Simulation summary

1. Cp adsorbed on Al-terminated θ-CuAl2(001) precovered with 10.9 Al per nm², surface cell area 1.46 nm²: rev-vdW-DF2 nearest surface Al distance from adsorbate C 2.18 Å, longest intra-adsorbate C-C bond length 1.45 Å
2. CH3CH2CH2CH adsorbate on γ-phase TiAl(110) with Al termination: rev-vdW-DF2 nearest surface Al distance from adsorbate C 2.19 Å, nearest surface Ti distance from adsorbate C 2.26 Å, nearest surface Ti distance from adsorbate H 1.95 Å, d_C–H of the adsorbed species 1.16 Å, longest intra-adsorbate C-C bond length 1.55 Å
3. CH3C(CH)NH2 adsorbed on Al/Ni-terminated NiAl(110): rev-vdW-DF2 nearest surface Al distance from adsorbate C 1.98 Å, nearest surface Ni distance from adsorbate C 2.08 Å, nearest surface Al distance from adsorbate N 2.04 Å, longest intra-adsorbate C-C bond length 1.51 Å, d_C–N of the adsorbed species 1.49 Å
4. C2H4* on Al-terminated Al3Ti(110): rev-vdW-DF2 nearest surface Al distance from adsorbate C 1.99 Å, longest C–H bond in the adsorbed species 1.13 Å, C–C bond distance in the adsorbate 1.53 Å
5. CH3 on Al/Rh-terminated RhAl(110): rev-vdW-DF2 nearest surface Al distance from adsorbate C 2.21 Å, nearest surface Rh distance from adsorbate C 2.44 Å, d_C–H of the adsorbed species 1.11 Å
6. CH2CCHCCH2 on Al/Sc-terminated Al3Sc(111): rev-vdW-DF2 nearest surface Al distance from adsorbate C 2.02 Å, nearest surface Sc distance from adsorbate C 2.29 Å, longest intra-adsorbate C-C bond length 1.47 Å
7. CH3NCCH* on Al-terminated RuAl(100): rev-vdW-DF2 nearest surface Al distance from adsorbate C 2.10 Å, nearest surface Ru distance from adsorbate C 2.15 Å, nearest surface Al distance from adsorbate N 2.07 Å, d_C–H of the adsorbed species 1.10 Å, C–C bond distance in the adsorbate 1.40 Å, longest C–N bond in the adsorbed species 1.47 Å
8. CF2 adsorbed on bare α-Al2O3(0001), coverage 0.73 per nm², intact: r2SCAN+rVV10 (remark: at best metastable, as a reacted form is lower in r2SCAN+rVV10) minimum C-Al distance between adsorbate C and surface Al 2.02 Å, largest change in d(C–F) from the free to the adsorbed molecule -0.010 Å
9. enolic acetylacetone (acacH) on clean Al(111), non-dissociative adsorption, θ = 0.91 nm⁻²: r2SCAN+rVV10 minimum C-Al distance between adsorbate C and surface Al 2.11 Å, minimum O-Al distance between adsorbate O and surface Al 1.81 Å, largest change in d(C–O) from the free to the adsorbed molecule 0.232 Å, largest C-C bond length change upon adsorption 0.105 Å, largest change in d(O–H) from the free to the adsorbed molecule -0.051 Å